When Ba2ZnIrO6 (Fm-3m, No. 225) (evaluated at temperature T = 600 K) is calculated with r2SCAN, the phonon thermal conductivity is 2.2 W/m·K, the lattice thermal conductivity κ$_{pure}$ of isotopically pure material is 2.2 W/m·K, the phonon thermal conductivity for a grain size of 100 nm is 1.9 W/m·K, the phononic thermal diffusivity is 0.74 mm²/s, the volumetric specific heat at constant volume is 2.96 MJ/(m³ K) and the anharmonic phonon linewidth as a percentage of phonon frequency (weighted by heat capacity) is 5.8.
When Tl$_2$SrO$_4$ (Pnma) (temp. 300 K) is calculated with r2SCAN, the upper cut-off frequency enclosing 50% of the integrated spectral thermal conductivity κ(ω) for 100 nm grains is 62 cm-1 and the upper cut-off frequency enclosing 90% of the integrated spectral thermal conductivity κ(ω) for 100 nm grains is 164 cm-1.
When ordered K$_{0.75}$Li$_{0.25}$Si (Pnma) (temp. 300 K) is calculated with r2SCAN, the a-axis κ$_{ph}$ within one 100 nm crystallite is 0.53 W/m·K, the lattice thermal conductivity along the b axis within a single 100 nm grain is 0.55 W/m·K and the lattice thermal conductivity along the c axis within a single 100 nm grain is 0.48 W/m·K.
When β-BiB$_3$O$_6$ is calculated with r2SCAN, the hole Fröhlich parameter α$_h$ is 5.02, the hole polaron binding energy is 297 meV and the average ħω_LO is 54 meV.
When SrNi$_2$(AsO$_4$)$_2$ (R$\bar{3}$) is calculated with r2SCAN+U, the magnetic moment per atom is 0.00 μB per atom.
When K$_4$BeP$_2$ (R$\bar{3}$m) is calculated with r2SCAN+rVV10, the square root of the per-axis mean-square displacement (MSD) of K at 0 K is 0.070 angstrom, the square root of the per-axis mean-square displacement (MSD) of Be at 0 K is 0.076 angstrom and the square root of the per-axis mean-square displacement (MSD) of P at 0 K is 0.065 angstrom.
When mobile electrons in LuAlO$_3$ (Imma) is calculated with r2SCAN + spin-orbit coupling, the Seebeck coefficient at 600 K and a carrier concentration of 1e+18 cm⁻³ is -544 μV/K, the Seebeck coefficient at 600 K and a carrier concentration of 1e+19 cm⁻³ is -347 μV/K, the Seebeck coefficient at 600 K and a carrier concentration of 1e+20 cm⁻³ is -164 μV/K and the Seebeck coefficient at 600 K and a carrier concentration of 1e+21 cm⁻³ is -48 μV/K.
We ran r2SCAN+U on In$_2$MoSbO$_8$ (Cmmm) and found that its RMS atomic displacement (Sb, a axis, 298 K) is 0.051 angstrom, its u$_{rms}$(Sb) along b at 298 K is 0.062 angstrom, its root mean square atomic displacement (Sb, ∥ c, 298 K) is 0.052 angstrom, its RMS atomic displacement (O, a axis, 298 K) is 0.076 angstrom, its u$_{rms}$(O) along b at 298 K is 0.088 angstrom and its root mean square atomic displacement (O, ∥ c, 298 K) is 0.066 angstrom.
When NbVF6 (P-1) is calculated with r2SCAN+U, the average on-site force constant of Nb is 512 N/m, the average on-site force constant of V is 254 N/m and the average on-site force constant of F is 118 N/m.
When Er$_2$Ti$_2$O$_7$ (Fd$\bar{3}$m) is calculated with r2SCAN, the phonon cut-off frequency ν$_{max}$ is 825 cm-1, the ⟨ω$_{ph}$⟩ is 341 cm-1, the equivalent Debye temperature for the first phonon frequency moment is 655 K, the largest phonon band gap is 93 cm-1, the E$_{ZPE}$ is 63.5 meV per atom and the constant-volume specific heat capacity at 298 K is 0.393 kJ/(kg K).
When Ca$_3$MoO$_6$ (P2$_1$/c) is calculated with r2SCAN, the energy above the ground-state hull is 8 meV per atom, the cohesion energy is 5.83 eV per atom and the density is 4.06 g/cm³.
When MnCoAl$_2$ (P4/mmm) is calculated with r2SCAN, the average on-site force constant of Mn is 145 N/m, the average on-site force constant of Co is 185 N/m and the average on-site force constant of Al is 162 N/m.